When LaZrPN4 [P21/m] is calculated with r²SCAN+rVV10, the density ρ is 5.80 g/cm^3, the decomposition energy ΔE_d (compound minus competing phases) is 46 meV atom⁻¹ and the cohesive energy is 6.23 eV atom⁻¹.
We ran r²SCAN on NbVF6 [P-1] and found that its density ρ is 3.70 g/cm^3, its decomposition energy ΔE_d (compound minus competing phases) is 4 meV atom⁻¹ and its cohesive energy is 5.24 eV atom⁻¹.